First-principles data

Sr3CuFe2O6 [P4/mmm] (+2.25% uniaxial strain along [100], other dimensions held) was studied in PBE, where its mean nearest-neighbour distance equals 2.142 angstrom, its shortest Cu–X distance (X in the first shell) equals 1.972 angstrom and its distance from copper to the furthest atom in its first coordination sphere equals 2.016 angstrom. CaCl4Hg [P-4m2] was studied in PBE+D3(BJ), where its harmonic mean of the directional hole effective masses equals 1.152 m_0. Within HSE03, Cl6LaY [P-6] (biaxially strained by +1% in the (0001) plane) is found to have a calculated band gap of 5.2 eV. GaAlPSb [P3m1] was studied in rVV10, where its min. optical phonon freq. at Γ (imag. as negative) equals 54.07 cm-1.